Computed values

With GGA-PBEsol, we obtain for a (10-10) slab of Ba₆NiAu (P-31c) (13.3 Å thick) an E_surf of 0.40 J/m2.

With TM, we obtain for a (001) slab of Sn₃Se₄ (C2/m) (18.6 Å thick) (remark: doubtful: it includes the strain energy of another functional's geometry) an E_surf of 0.48 J/m2.

Calculations on a (10-10) slab of MgIr₂Sn₂ (P-3m1) (11.6 Å thick) with HSE (remark: doubtful: it includes the strain energy of another functional's geometry) yield an E_surf of 1.59 J/m2.

With SevenNet-l3i5 (machine-learned potential), we obtain for a (100) slab of CeCoGe (P4/nmm) (6.1 Å thick) an E_surf of 0.99 J/m2.

With r²SCAN+D3(BJ)-ATM, we obtain for the (11-20) surface of SrBiO3 (R-3) (6.1 Å film) an E_surf of 0.81 J/m2.

With r²SCAN, we obtain for the (11-20) surface of Li2Nb2Se3S (P3m1) (6.9 Å film) an E_surf of 1.28 J/m2.

With r²SCAN, we obtain for a (10-10) slab of Y₃IrPd₂Al₃ (P-62m) (18.1 Å thick) an E_surf of 1.37 J/m2.

With GGA-PBEsol, we obtain for a (10-10) slab of MgAu₄Zn₂Al (R-3m) (3.9 Å thick) an E_surf of 1.10 J/m2.

With r²SCAN+SOC, we obtain for a (010) slab of Ba₂ZnSn (P2₁/m) (9.6 Å thick) (remark: doubtful: it includes the strain energy of another functional's geometry) an E_surf of 0.56 J/m2.

Calculations on a (11-20) slab of SrPt₂Si (P6₂22) (4.1 Å thick) with MS0 (remark: doubtful: it includes the strain energy of another functional's geometry) yield an E_surf of 1.22 J/m2.

With vdW-DF-cx, we obtain for the (010) surface of In2Ga3As2Sb3 (Imm2) (8.6 Å film) (remark: doubtful: it includes the strain energy of another functional's geometry) an E_surf of 0.59 J/m2.

Calculations on a (001) slab of Ir₅Rh₄ (Immm) (17.1 Å thick) with HISS (remark: doubtful: it includes the strain energy of another functional's geometry) yield an E_surf of 3.49 J/m2.

With EAM (force field), we obtain for a (10-10) slab of MoCo₅ (P-62m) (7.5 Å thick) an E_surf of 2.06 J/m2.

Calculations on the (100) surface of CsSbF4 (C2) (3.8 Å film) with r²SCAN+D3(BJ)-ATM yield an E_surf of 0.18 J/m2.

With HSE, we obtain for the (010) surface of Na2TlAs (P21/m) (9.1 Å film) an E_surf of 0.37 J/m2.

With GGA-PBEsol, we obtain for a (100) slab of ZrMn₂P₂ (I4/mmm) (7.6 Å thick) (remark: doubtful) an E_surf of 2.75 J/m2.